Within PBEsol, the (0 0 1) ZrTiO4 surface [C2/m, #12] (14.4 Å thin film) is found to have a mean NN distance of 1.925 Å, a geometric slab thickness excluding atomic radii of 14.50 Å and a smallest interatomic separation of 1.816 Å.
A two-dimensional structure of rhombohedral Bi2Se3 [R-3m, #166] (3L) was studied in r2SCAN+D3(BJ), where its ionisation energy equals 5.65 eV.
Within r2SCAN+D4, CdMg3Zn2Se6 [P3m1, #156] is found to have a hole conductivity effective mass (directional harmonic mean) of 0.526 m_e and a mixing enthalpy with respect to P3m1 CdZn5Se6 and P3m1 CdMg5Se6 of 14.09 meV atom⁻¹.
Within MS2, a neutral missing Al atom (next to 1 As and 3 P) in Ga3Al3P5As [P1, #1] (cell size N_atoms = 24) (remark: doubtful: the moment doesn't fit the electron count, so bands are partly filled on this k-mesh) is found to have a net magnetic moment of the simulation cell (spin only) of 1.112 Bohr magnetons and a maximum spin magnetic moment on a single atom of 0.190 Bohr magnetons.
the (11-20) Hg3Zn2Se2Te3 surface [R3m, #160] (8.9 Å thin film) was studied in PBE, where its EA equals 4.32 eV.
the (1 1 0) CaGeN2 surface [I-42d, #122] (3.8 Å thin film) was studied in PBEsol, where its ionisation energy equals 4.40 eV.
Within r2SCAN+rVV10, a (11-20) slab of CoFe (ca. 9 Å thick, outermost iron exchanged for titanium) (remark: doubtful: the cells may differ in a second way, such as a distortion that only some of them made, so their differences needn't come from the stated change) is found to have a vacuum work function of 3.74 eV.
the (0001) hcp Ni surface [P63/mmc, #194] (18.1 Å thin film) was studied in r2SCAN, where its average DOS within approximately ±0.2 eV of the Fermi level equals 1.507 states/eV per atom, its spin polarization near E_F equals -80.33 % and its maximum spin magnetic moment on a single atom equals 0.784 Bohr magnetons.
Within PET-MAD-S 1.6+D3(BJ) (machine-learned potential), Cd3HgSe3S [Pm, #6] is found to have a G_Hill of 13.61 GPa, a VRH Young's modulus of 37.61 GPa, a highest Gamma-point phonon wavenumber of the calculated cell of 264.3 cm^-1 and a mixing enthalpy with respect to Pm Cd3HgSe4 and Pm Cd3HgS4 of -1.357 meV atom⁻¹.
Within r2SCAN, Ga substituting for Ti in SrTiO3 [Pm] (1 in 6) (remark: doubtful: it includes the strain energy of another functional's geometry) is found to have a substitutional energy of 6.01 eV.
Within r2SCAN+D3(BJ), 1T-SnS2 is found to have an electron band mass of 0.43 m_e.
SnGe [R-3m, #166] was studied in PBE (remark: doubtful), where its average DOS within approximately ±0.2 eV of the Fermi level equals 0.065 states/eV per atom.
Si substituting for As in thortveitite-type Mg2As2O7 [C2/m] (1 in 6) was studied in r2SCAN+D3(BJ), where its net magnetic moment of the simulation cell (spin only) equals 1 Bohr magnetons and its maximum spin magnetic moment on a single atom equals 0.361 Bohr magnetons.
A neutral Te antisite on the Se site in a sheet of SbInSeTe2 (cell size N_atoms = 35) was studied in HSE06, where its computed widest band gap in the vicinity of the Fermi level equals 1.012 eV and its computed energy gap between occupied and unoccupied states equals 1.012 eV.
Within r2SCAN, a neutral missing Si atom (site 3 of 6) in MoSi3C4 [Cm, #8] (cell size N_atoms = 32) is found to have an average DOS within approximately ±0.4 eV of the Fermi level of 0.313 states/eV per atom.
Within r2SCAN, a neutral C interstitial in Ti3Ta3Al2C4 [P3m1, #156] (cell size N_atoms = 48) is found to have a largest displacement of a host atom of 0.172 Å.
the (11-20) TiBi2AlO6 surface [R-3, #148] (5.5 Å thin film) was studied in PET-OMAD-S (machine-learned potential), where its surface formation energy equals 0.50 J/m^2.
Within SevenNet-0 (machine-learned potential), Al incorporated on the Co sublattice in CoNiGe2Si2 [R3m, #160] (1 out of 4) is found to have a substitutional energy of 1.70 eV.
Within PBEsol, a (0001) slab of AuAg3 (around 7 Å in thickness) (remark: doubtful) is found to have an average DOS within approximately ±0.2 eV of the Fermi level of 0.481 states/eV per atom.
Within LAK, the (11-20) Mg3P2 surface [P-3m1, #164] (8.3 Å thin film) is found to have an EA of 3.00 eV.
Within WC, a neutral N vacancy (next to 3 Hf and 3 Ti) in HfZrTiN3 [P3m1] (24-atom cell) is found to have an average DOS within approximately ±0.4 eV of the Fermi level of 0.384 states/eV per atom.
the (1 1 0) AlAs surface (10.0 Å thin film) was studied in r2SCAN+D3(BJ), where its surface formation energy equals 1.01 J/m^2.
Within PBE, NbWMoSi6 [Fmm2, #42] is found to have an average DOS within approximately ±0.4 eV of the Fermi level of 0.264 states/eV per atom.
InAl3AsP3 [Cm, #8] was studied in r2SCAN, where its atomic volume equals 22.3 Å³ per atom.
Within PBE+D3, a neutral missing Bi atom in half-Heusler MgCuBi (24-site supercell, all Δμ = 0 relative to the elemental phases) is found to have a ΔE_f of 2.50 eV.
Within PBE, B incorporated on the Si sublattice (site 3 of 5) in SnSi5C6 [Cm, #8] (1 out of 10) (remark: doubtful: it includes the strain energy of another functional's geometry) is found to have a substitutional energy of 2.09 eV.
Within PBEsol, neutral interstitial F in GaSc3N4 [P-43m, #215] (cell size N_atoms = 32) is found to have a computed widest band gap in the vicinity of the Fermi level of 2.498 eV and a computed energy gap between occupied and unoccupied states of 0.000 eV.
A neutral S interstitial in 1T-TiS2 ((0001) biaxial strain ε = +1.5%, 27-atom cell, S-rich limit) was studied in PBE+D3(BJ), where its ΔE_f equals 1.65 eV.
Within PBE, Sn substituting for Ti in Hf2TiCN2 [I4mm] (1 in 5) is found to have an average DOS within approximately ±0.4 eV of the Fermi level of 0.285 states/eV per atom.
Se incorporated on the Cl sublattice (next to 2 Zn) in MgZnCl4 [P-4m2, #115] (3.12% Se doping) was studied in r2SCAN+D3(BJ), where its lattice parameter a equals 3.757 Å, its lattice constant c equals 10.49 Å, its average bond length at the dopant site (2 nearest neighbors) equals 2.391 Å and its change in cell volume per atom equals 0.620 %.
Within SevenNet-l3i5 (machine-learned potential), Na3LiNb4O12 [R3, #146] is found to have a G_Hill of 26.03 GPa, a VRH Young's modulus of 71.09 GPa, a highest Gamma-point phonon wavenumber of the calculated cell of 873.5 cm^-1, a mixing enthalpy with respect to R3c LiNbO3 and R3c NaNbO3 of 10.13 meV atom⁻¹, a Voigt-Reuss-Hill Poisson ratio ν_VRH of 0.366 and an aggregate compressional wave velocity V_P of 5.341 km/s.
A neutral B antisite on the Ga site (site 1 of 2) in Ga2BP3 [Cc, #9] (cell size N_atoms = 36) was studied in LDA, where its average outward breathing displacement of the defect's nearest neighbours equals -0.252 Å and its largest displacement of a host atom equals 0.261 Å.